Computed values

[r2SCAN-D4//PBE0-D3(BJ)] gas-phase reaction GaMe2(OiPr) + NH3 → GaMe(NH2)(OiPr) + CH4 (remark: not checked against measurements; the barrier from the reactants' complex may be much higher): apparent enthalpy barrier of the single step at 298 K, relative to infinitely separated reactants = 70.4 kJ mol⁻¹
[PBEsol on r2SCAN geometries] pair of Pt(111) electrodes separated by amorphous SiO2, model's only O atom bonded to one Pt and one Si in the amorphous SiO2 in a stack (remark: atoms' shifts narrowly missed their lab check; one small model of the interface; the stack has a lower, rebuilt form; the shift's zero is unsure by a few tenths of an eV): initial-state O 1s binding-energy shift (relative to the mean line 3 to 5.5 Å from the metal in the amorphous SiO2) = -0.25 eV
[r2SCAN] Ta3Ru5B2 [P4/mbm], r2SCAN structure: specific Sharvin conductance, (001) plane = 0.343 ×10¹⁵ S/m², specific Sharvin conductance, (100) plane = 0.0516 ×10¹⁵ S/m², specific Sharvin conductance, (110) plane = 0.0568 ×10¹⁵ S/m², specific Sharvin conductance, (101) plane = 0.327 ×10¹⁵ S/m², specific Sharvin conductance, (111) plane = 0.313 ×10¹⁵ S/m²
[r2SCAN+rVV10] wurtzite-structure ZnO with 66.7% of its cation sites occupied by Mg, (0001) film at -1% biaxial strain, one quasi-random Mg32Zn16O48 cell, single domain (remark: not checked against measurements): piezoelectric modulus e33 = 1.45 C m⁻², piezoelectric modulus e31 = -0.70 C m⁻², piezoelectric modulus e15 = -0.49 C m⁻², effective thin-film piezoelectric coefficient e31,f = -1.49 C m⁻²
[ωB97M-V//ωB97X-D3(BJ)] gas-phase ion-pair formation e⁻ + disilazane → SiH3NHSiH2⁺ + H⁻ + e⁻ (remark: not checked against measurements): thermochemical reaction threshold ΔE(0 K) = 9.63 eV
[RPBE//rev-vdW-DF2] the reaction CH3CH2CH2C* → CH3CH2CHC* + H* on Rh(111) (remark: not checked against measurements): reaction energy with each species adsorbed separately = 0.22 eV
[r2SCAN+rVV10] calcium-doped cubic rocksalt Al0.75Sc0.25N (12.5% of cation sites) with a compensating nitrogen deficiency of 4.17% of the N sites, stress-free, one quasi-random Al30Sc12Ca6N46 cell: effective coordination number of aluminum = 5.4, mean Al bond length = 2.051 Å, effective coordination number of scandium = 5.5, mean Sc bond length = 2.174 Å, effective coordination number of calcium = 5.1, mean Ca bond length = 2.300 Å
[RPBE//rev-vdW-DF2] Al(CH3CH(CH2)CH3)2(acac) adsorbed on Al-terminated θ-CuAl2(001), acac: acetylacetonate (remark: the same calculation in rev-vdW-DF2 missed its lab check): adsorption energy (negative values indicate binding) = 0.09 eV, formation energy relative to Al(s), CH4(g), H2O(g) and H2(g) = 11.01 eV
[ωB97X-D3(BJ)] gaseous GaMe3(C2H4)⁻, doublet, anion of: (ethylene)trimethylgallium: Hirshfeld charge on Ga = 0.37 e, Hirshfeld fragment charge per coordinated methyl group = -0.32 e, ethylene ligand charge (Hirshfeld) = -0.41 e, Hirshfeld spin on Ga = 0.08, Hirshfeld spin population ρ_spin of each coordinated methyl group = 0.01, Hirshfeld spin population on the ethylene ligand = 0.88
[r2SCAN] a-In–Ga–Zn–O with cation ratio In:Ga:Zn = 3:1:2, In atom (bonded to 4 O at 1.99 to 2.05 Å), defect-free, quenched sample 5 (remark: such values missed their lab check, which had only other elements; a learned potential made the glass): ¹¹⁵In nuclear quadrupole coupling constant (C_Q) = 146 MHz, EFG asymmetry parameter η = 0.83
[PBE0-D3(BJ)//ωB97X-D3(BJ)] gas-phase dissociative ionization e⁻ + HfCp2Br2 → HfCpBr2⁺ + Cp + 2 e⁻ (remark: not checked against measurements): thermochemical reaction threshold ΔE(0 K) = 10.57 eV
[r2SCAN+rVV10] Ga0.75Sc0.25N (wurtzite, compensated vacancies, cation sites 2.08% vacant, N sites 2.08% vacant), stress-free, one quasi-random Ga35Sc12N47 cell, lowest unconstrained path found for polarization reversal in 48 formula units: V‡ per cation site = 24.58 Å³, (c/a)_TS = 1.603, calculated band-gap energy (at the transition state) = 1.7 eV
[r2SCAN] WSi2 [I4/mmm], Mo on W's site: QTAIM atomic charge q(Mo) = 0.18 e, μ(Mo) = 0.0 μ_B, relaxation volume = -0.1 Å³, d_min(Mo-Si) = 2.61 Å, d_min(Mo-W) = 3.21 Å
[RPBE//rev-vdW-DF2] CH3OH adsorbed on Ru(0001) precovered with 1.3 (EtCp) per nm², 1.59 nm² cell (remark: the same calculation in rev-vdW-DF2 missed its lab check on clean surfaces): adsorption energy (negative values indicate binding) = -0.02 eV
[HSE06] zinc-blende cadmium monosulfide, Mo-for-Cd substitution (remark: less sure for a partly filled d or f shell): charge-state transition level (+2/+1) referenced to the VBM = 1.33 eV, charge-state transition level (+2/+1) under the CBM = 0.78 eV, charge-state transition level (+1/0) referenced to the VBM = 1.96 eV, charge-state transition level (+1/0) under the CBM = 0.15 eV
[rev-vdW-DF2//r2SCAN+rVV10] a-HfO2 slab with 6.7 surface OH per nm², reaction O-H* + HfCp2Cl2 → O-Hf(C5H5)2Cl* + HCl (HfCp2Cl2 = dichlorobis(cyclopentadienyl)hafnium), 1.19 nm² cell (remark: r2SCAN+rVV10 missed its lab check on barriers; one patch of a glass that a learned potential made): ETS − EIS, with the adsorbed state as initial state (IS) = 0.83 eV, saddle-point energy relative to the isolated reactants = -0.34 eV
[r2SCAN-D4//ωB97X-D3(BJ)] dissociative electron attachment to gas-phase SnCl2 yielding Cl⁻ and SnCl (remark: not checked against measurements): thermochemical reaction threshold ΔE(0 K) = 0.40 eV
[RPBE] C40 vanadium disilicide (remark: not checked against measurements): specific Sharvin conductance, (0001) plane = 0.415 ×10¹⁵ S/m², specific Sharvin conductance, (10-10) plane = 0.409 ×10¹⁵ S/m², specific Sharvin conductance, (11-20) plane = 0.416 ×10¹⁵ S/m², specific Sharvin conductance, (10-11) plane = 0.442 ×10¹⁵ S/m², orientation-averaged ballistic conductance per unit area = 0.434 ×10¹⁵ S/m²
[PBEsol ΔSCF on r2SCAN+rVV10 geometries] clean α-Al2O3(0001), surface Al atom (bonded to 3 O, and to Cl of the adsorbate; 0.4 Å above the adsorbate-free surface's top heavy atom; one of 3 alike) beside intact adsorbed HfCl4, coverage 0.73 per nm² (remark: its lab check passed, but had no case like this; at best metastable, as a reacted form is lower): Al 2p3/2 core-level shift with respect to the substrate line = 0.46 eV
[optB88-vdW//r2SCAN+rVV10] clean TiN(100) surface, reaction [CH3O]* + Ru(PhEt)(Et-chd) → [CH3O]Ru(PhEt)* + Et-chd (Ru(PhEt)(Et-chd) = (1-ethyl-1,4-cyclohexadiene)(ethylbenzene)ruthenium) at a full inhibitor layer of trimethoxy(propyl)silane (bound by Si(nPr)(OMe)3 → SiC5H13O2* + CH3O*; 1.7 per nm²), 1.78 nm² cell (remark: not checked against measurements; a spectator ligand has slipped on or left its metal): reaction energy from the separated reactants to the adsorbed products = -0.33 eV
[transition-state theory on optB88-vdW//r2SCAN+rVV10] bare Mo(110), reaction MoO2Cl2 → MoO2Cl* + Cl* at a full inhibitor layer of butyl(dimethylamino)dimethylsilane (bound by SiMe2(nBu)(NMe2) → SiC8H20N* + ½ H2; 2.0 per nm²), 1.54 nm² cell, gas at 10 Pa (remark: not checked against measurements; an upper limit; the inhibitors move aside, over an unknown barrier; with estimated vibrations): log10 γ (γ = reaction probability per collision) at 400 °C = 0.0
[r2SCAN] N-substituted O site in an a-ZrO2 stack with TiN(001) electrodes on both sides and 5.2 more O per square nanometre, 2.0 Å from the electrode's outer plane at interface 1, at a site bonded to 1 Ti + 2 Zr, 8.6×10¹³ per cm² (remark: one site in one model): change in the electrode's Bader electron count caused by the defect = -0.21, distance from the N atom to its nearest bonded neighbour, Ti = 1.78 Å, atoms-in-molecules (AIM) net charge on the nitrogen atom = -1.46 e
[rev-vdW-DF2//r2SCAN+rVV10] clean In2O3(111) surface of the bixbyite phase, reaction In* + TiCl4(g) → [1 Ti in In's place, with 1 Cl adsorbed]* + InCl3(g) at a top In atom (originally bonded to 5 O), 1.78 nm² cell (remark: not checked against measurements): conversion reaction energy = -1.74 eV
[ωB97X-D3(BJ)] bimolecular gas-phase abstraction step H + MoOCl4 → MoOCl3 + HCl: bond length r(Mo–Cl) (reactant 1, reacting bond) = 2.27 Å, BO_Mayer(Mo–Cl) of the reacting bond in reactant 1 = 1.09, Hirshfeld stockholder charge of the first reactant's molybdenum atom = 0.82 e
[HSE06 ΔSCF on r2SCAN+rVV10 geometries] amorphous InGaZnO4 surface with OH at an areal density of 6.9 nm⁻², O atom (bonded to H and C, and to Ga of the surface; donating an H bond to O) of intact adsorbed MeOH, coverage 0.86 per nm² (remark: not checked against measurements; one small patch, and a learned potential made the glass; the surface is metastable, as it has a lower form; at best metastable, as a reacted form is lower): chemical shift ΔEb of the O 1s binding energy relative to O bound to H and C in gaseous methyl alcohol = -0.84 eV
[CCSD(T)//ωB97X-D3(BJ)] electron ionization of gaseous Cu(NH2)2 with neutral loss of Cu(NH2) to leave NH2⁺ and 2 free electrons (remark: not checked against measurements): thermochemical reaction threshold ΔE(0 K) = 13.77 eV
[HISS] zinc-blende GeSi, vacancy-B pair (Vac_Si–B_Ge), an ordered alloy, net spin 0 μB at charge +1 and 1 μB at charge 0 (remark: the carrier changes its orbital on the way; from an extrapolated curve; such barriers missed their lab check, and real ones can be far lower): classical activation energy for electron capture at charge +1, from the CC diagram = 1.79 eV
[HSE06] H occupying a lattice O site in a metal/oxide/metal stack of monoclinic HfO2(010) with Mo(110) contacts and a surplus of 5.6 O atoms per nm², 1.8 Å from the electrode's outer plane at interface 1, at a site bonded to 2 Hf + 1 Mo, 9.4×10¹³ per cm² (remark: one site in one model): change in the electrode's Bader electron count caused by the defect = 0.48, atoms-in-molecules (AIM) net charge on the hydrogen atom = -0.60 e
[scalar-relativistic Hartree-Fock] isolated neutral Mo–Tl atom pair, lowest electronic state found, relative to the separate atoms (remark: not checked against measurements): energy relative to the separated atoms at R = 0.4 Å = 7788.2 eV, energy relative to the separated atoms at R = 0.45 Å = 5434.9 eV, energy relative to the separated atoms at R = 0.5 Å = 3888.4 eV, energy relative to the separated atoms at R = 0.6 Å = 2146.7 eV, energy relative to the separated atoms at R = 0.7 Å = 1256.6 eV, energy relative to the separated atoms at R = 0.8 Å = 748.9 eV
[r2SCAN] a-In–Ga–Zn–O with cation ratio In:Ga:Zn = 1:1:4, Zn atom (bonded to 4 O; to 5 O without the defect; 2.49 Å from the defect) at an O vacancy holding one H (charge +1; as H on metal; the missing O was bonded to 1 Ga and 3 Zn; nearest metals Ga at 1.7 Å, Zn at 1.9 Å, Zn at 2.5 Å, Zn at 2.6 Å and Zn at 3.2 Å) (remark: not checked against measurements; a learned potential made the glass; includes a lasting rearrangement of the glass; without the cell's charged background, about 0.2 eV higher per unit of positive charge; with the core hole its sign may differ): Zn 1s XPS binding energy shift (initial-state approximation) referenced to the mean of all Zn sites in the defect-free film = -0.02 eV, initial-state zinc 1s core-electron binding energy minus that of the same atom without the defect = -0.03 eV
[PBE0-D3(BJ)] gas-phase reaction GeEt4 + NH3 → GeEt3(NH2) + C2H6 (remark: not checked against measurements): enthalpy of reaction at 298 K = -21.6 kJ mol⁻¹, ΔS_rxn at 298 K and 1 bar = 23 J/(mol K)
[RPBE//rev-vdW-DF2] surface reaction CH3NC(CH3)NCHO(ads) + O(ads) → CH3NC(CH3)NCO(ads) + OH(ads) on Cu(111): barrier height from the separately adsorbed reactants = 1.53 eV